DFT results

Crystal, Space group, Functional, Result
Al2 Pd1 Yb1, Cmcm, DFT (r2SCAN), ⟨q_Bader⟩(Yb) 1.35 e; ⟨q_Bader⟩(Pd) -2.95 e; ⟨q_Bader⟩(Al) 0.80 e
F1 La1 Se1, P63/mmc, r2SCAN+rVV10, closest La–F contact distance 2.50 Å; closest La–Se contact distance 2.98 Å
Br6 Hg1 Pu1, C2/m, r2SCAN+rVV10 shifted to the HSE06 gap, "computed absorption onset relative to the band gap 0.27 eV; E_onset (direct absorption, α = 10/μm) 2.23 eV; direct contribution to the absorption coefficient at 589 nm 6.8 per μm; photovoltaic efficiency limit of a 0.5 μm film from direct optical transitions 23.7 %"
In4 Pd1 Rh2, I4/mmm, DFT (r2SCAN), intensity reflection coefficient at 450 nm 42 %; intensity reflection coefficient at 550 nm 43 %; intensity reflection coefficient at 633 nm 43 %; intensity reflection coefficient at 650 nm 45 %
Ge6 Hf2 Nb1, C222, DFT (r2SCAN), EFG Vzz (Hf) 4.06 ×10²¹ V/m²; Hf quadrupolar asymmetry parameter ηQ 0.80; magnitude of the Hf quadrupole coupling constant 331 MHz; highest NQR transition frequency for Hf 66.0 MHz; EFG Vzz (Nb) -2.75 ×10²¹ V/m²; Nb quadrupolar asymmetry parameter ηQ 0.07
Cd1 I1 O4 Tc1, C2/m, DFT (r2SCAN), iodine 5p occupation number per atom 5.5; occupied I 5p band centre relative to the VBM -1.23 eV
NaLi2YSb2, P-3m1, hybrid DFT (HSE06), computed E_gap 0.4 eV
Fe1 Ni7 Rh2, P-1, DFT (r2SCAN), magnetization M 1.0 Bohr magnetons per atom